DFT results

Mn2ZnAl (P4/mmm), (110) surface, 5.8 Å film
functional: revPBE
work function: 3.92 eV

InTe (indium(II) telluride) (P63/mmc), (10-10) slab, 11.2 Å thick layer
functional: LDA
work function: 4.82 eV

HfSeTe (P3m1), 2D sheet, 4 monolayers
functional: PBE+D3(BJ)
remark: doubtful
work function: 4.75 eV

(001) arsenopyrite iron arsenide sulfide surface, 8.0 Å thick layer
functional: PBEsol
remark: doubtful
work function: 4.95 eV

(100) Ga2AlAsSb2 surface (I-4m2), 10.7 Å thick layer
functional: PBEsol
work function: 4.38 eV

(110) Co2Cu2Al surface (Imm2), 8.3 Å thick layer
functional: PBEsol
work function: 4.85 eV

TaCo3, (0001)-oriented film, approx. thickness 10 Å, Al instead of the outermost Co
functional: r2SCAN
remark: doubtful
work function: 4.13 eV

HgTe (I-4m2), (100) surface, 14.7 Å film
functional: PBE
work function: 4.43 eV
experimental value: HgTe (F-43m): work function = 5.9 eV

(100) Cu2Zn surface (I4/mmm), 5.3 Å thick layer
functional: PBEsol
work function: 4.42 eV

(010) beta-manganese(II) pyrovanadate surface (C2/m), 12.8 Å thick layer
functional: LDA
work function: 5.03 eV

(010) ordered TaAs1.5P0.5 surface (Cm), 10.0 Å thick layer
functional: PBEsol
work function: 4.63 eV

(10-10) hexagonal close-packed titanium surface, 20.1 Å thick layer
functional: PBEsol
work function: 3.97 eV
experimental value: Ti (hcp, P63/mmc): work function = 4.33 eV

(11-20) Cd3SSe2 surface (P-3m1), 5.9 Å thick layer
functional: PBEsol
work function: 5.00 eV

WC-type MoN (P-6m2), (11-20) surface, 8.6 Å film
functional: PBE
work function: 4.34 eV
experimental value: MoN (phase not stated): work function = 5.33 eV (capacitor top electrode material)

YInCl2 (R3m), 2D sheet, 3 monolayers
functional: LDA
remark: doubtful
work function: 4.90 eV

RuCoNiGe6 (Imm2), (110) surface, 6.6 Å film
functional: rev-vdW-DF2
work function: 4.51 eV

(11-20) CoCu surface (P-6m2), 7.4 Å thick layer
functional: PBE
work function: 4.44 eV

AlPS3, 2D sheet
functional: RPBE
work function: 4.44 eV

WGe2 (tungsten digermanide) (I4/mmm), (001) slab, 8.2 Å thick layer
functional: r²SCAN+rVV10
work function: 4.71 eV

NbMnGe4, (100)-oriented film, ~8 Å thick ({001} of the parent tetragonal lattice), outermost Ge replaced by Si
functional: r2SCAN
remark: doubtful
work function: 4.61 eV

(0001) hexagonal close-packed nickel surface, 8.0 Å thick layer
functional: LDA
work function: 5.53 eV
experimental value: Ni (Fm-3m): work function = 5.2 eV (typical value)

Hf2SSe2Te (Cm), 2D sheet, 1 monolayer
functional: rev-vdW-DF2
work function: 5.01 eV

Mg2SnSiN4 (I-4), (100) surface, 7.1 Å film
functional: PBE
work function: 5.40 eV

Ag (R-3m), (10-11) surface, 12.3 Å film
functional: LDA
work function: 4.88 eV
experimental value: Ag (Fm-3m): work function = 4.64 eV

LaC2, (001) film, about 13 Å thick, with I for the outermost C
functional: PBE
work function: 2.78 eV

CuNi3Sn2, (001)-oriented film, ~13 Å thick ({001} of the parent tetragonal lattice), outermost Sn replaced by In
functional: PBE
work function: 4.19 eV

CoTe2 (cobalt ditelluride) (Pnnm), (010) slab, 18.6 Å thick layer
functional: PBEsol
work function: 4.73 eV

Fe2O3 (diiron trioxide) (R-3c), (0001) slab, 6.6 Å thick layer
functional: PBEsol
work function: 4.15 eV
experimental value: work function = 4.5 eV (α, single crystal, (0001) face, ion-bombarded surface)

(110) ZrVMnOs surface (F-43m), 4.4 Å thick layer
functional: PBE
remark: doubtful
work function: 3.98 eV

(10-10) Zr2TaC3 surface (P-3m1), 5.6 Å thick layer
functional: PBEsol
work function: 3.56 eV

TiPtSi2 (Pmn21), (010) surface, 11.2 Å film
functional: PBEsol
work function: 4.03 eV

WSe2 (tungsten(IV) selenide), niobium atom occupying a tungsten lattice site in a sheet, with 25% niobium
functional: PBEsol
work function: 5.37 eV